Within MACE-MPA-0 (machine-learned potential), PtCoMo6 (Pm-3, #200) is found to have a bulk modulus of 274 GPa.

AlTaO4 (aluminum tantalate) (I-4m2, #119) ((001)-plane biaxial strain: -3%, cell clamped out of plane) was studied in DFT-PBE, where its static dielectric constant equals 14.

Co3Ta (P3m1, #156) (at p = 5 GPa) was studied in MACE-MPA-0 (machine-learned potential), where its enthalpy relative to the R-3m structure equals 76.94 meV/atom.

Within DFT-PBE, InCuO (Cmme) is found to have a lattice constant a of 6.038 Å, a lattice constant b of 8.358 Å, a lattice constant c of 4.461 Å, a density of 5.734 g/cm³ and a mean distance to the nearest neighbour of 2.025 Å.